Computed values

| compound | symmetry | case | theory | remark | result |
|---|---|---|---|---|---|
| Ti2Cu3Si(10-10) | P6_3/mmc | 12.6 Å film | DFT (PBEsol) | - | D(E) averaged from about 0.2 eV below to about 0.2 eV above EF 0.681 states/eV per atom; spin polarization near EF 12.51 %; max. atomic spin moment ms 0.982 μB |
| ThPb3 | - | slab model of the (111) surface, about 11 Å thick, with Bi for the outermost Pb | DFT (PBEsol) | doubtful | D(E) averaged from about 0.2 eV below to about 0.2 eV above EF 0.744 states/eV per atom |
| MnRuNiGa | F-43m | (110) surface, 6.2 Å film | HSE06 hybrid DFT | - | D(E) averaged from about 0.2 eV below to about 0.2 eV above EF 0.329 states/eV per atom; spin polarization near EF 9.50 %; max. atomic spin moment ms 4.268 μB |
| CrB-type strontium monogermanide(001) | - | 14.5 Å film | r2SCAN meta-GGA | - | D(E) averaged from about 0.2 eV below to about 0.2 eV above EF 0.212 states/eV per atom |
| SrAgCu | P-6m2 | - | HSE06 hybrid DFT | - | D(E) averaged from about 0.2 eV below to about 0.2 eV above EF 0.323 states/eV per atom; average Fermi velocity 8.671 10⁵ m/s |
| Ni2Zn2Ge | P-3m1 | - | r2SCAN meta-GGA | - | D(E) averaged from about 0.2 eV below to about 0.2 eV above EF 0.416 states/eV per atom |
| Hf2ZrC2N | P-3m1 | - | WC | - | D(E) averaged from about 0.2 eV below to about 0.2 eV above EF 0.165 states/eV per atom |
| SnAsSe3 | P63mc | sheet, 3 layers | r2SCAN+D3(BJ) | - | D(E) averaged from about 0.2 eV below to about 0.2 eV above EF 0.496 states/eV per atom |
| SrPd5Bi2 | Immm | - | r2SCAN+SOC | - | D(E) averaged from about 0.2 eV below to about 0.2 eV above EF 0.465 states/eV per atom |
| TiNb3CN3(11-20) | R3m | 7.7 Å film | DFT (PBEsol) | - | D(E) averaged from about 0.2 eV below to about 0.2 eV above EF 0.419 states/eV per atom |
| Ba2Zn | I4/mcm | (101) surface, 5.5 Å film | optPBE-vdW | - | D(E) averaged from about 0.2 eV below to about 0.2 eV above EF 1.850 states/eV per atom |
| ScV4Ru5(110) | P4/mmm | 6.4 Å film | DFT (PBEsol) | - | D(E) averaged from about 0.2 eV below to about 0.2 eV above EF 0.898 states/eV per atom |
| ScV2Ga4 | I4/mmm | - | r2SCAN+D3(BJ)-ATM | - | D(E) averaged from about 0.2 eV below to about 0.2 eV above EF 0.458 states/eV per atom |
| MgHf2S4(001) | C2/m | 11.0 Å film | HSE06 hybrid DFT | doubtful | D(E) averaged from about 0.2 eV below to about 0.2 eV above EF 0.295 states/eV per atom |
| Ag3Al | R-3m | - | r2SCAN meta-GGA | - | D(E) averaged from about 0.2 eV below to about 0.2 eV above EF 0.281 states/eV per atom |
| W4Rh5Zn(101) | P4/mmm | 8.2 Å film | AM05 | - | D(E) averaged from about 0.2 eV below to about 0.2 eV above EF 0.756 states/eV per atom |
| Ti2In5(100) | P4/mbm | 9.9 Å film | r2SCAN+rVV10 | - | D(E) averaged from about 0.2 eV below to about 0.2 eV above EF 0.838 states/eV per atom |
| Ca5PdAu4 | - | slab model of the (110) surface, about 8 Å thick | HSE06 hybrid DFT | - | D(E) averaged from about 0.2 eV below to about 0.2 eV above EF 0.468 states/eV per atom |
| PdNiTe(010) | Pnma | 7.5 Å film | r2SCAN meta-GGA | - | D(E) averaged from about 0.2 eV below to about 0.2 eV above EF 0.695 states/eV per atom |
| Rh4Pt5 | - | (110) film, about 12 Å thick ({100} on the underlying cubic axes) | MS1 | - | D(E) averaged from about 0.2 eV below to about 0.2 eV above EF 1.661 states/eV per atom |
| Ba2PtSi | R3m | - | DFT (PBEsol) | - | D(E) averaged from about 0.2 eV below to about 0.2 eV above EF 0.753 states/eV per atom; average Fermi velocity 2.791 10⁵ m/s |
| CoNiCu4 | P3m1 | - | AM05 | - | D(E) averaged from about 0.2 eV below to about 0.2 eV above EF 0.718 states/eV per atom; spin polarization near EF -53.89 %; max. atomic spin moment ms 1.557 μB |
| HfNiGe | P63mc | (10-10) surface, 14.0 Å film | DFT-LDA | - | D(E) averaged from about 0.2 eV below to about 0.2 eV above EF 0.481 states/eV per atom |
| Ti2CrIr(110) | Fm-3m | 6.4 Å film | DFT (PBEsol) | - | D(E) averaged from about 0.2 eV below to about 0.2 eV above EF 1.087 states/eV per atom; spin polarization near EF -22.38 %; max. atomic spin moment ms 2.589 μB |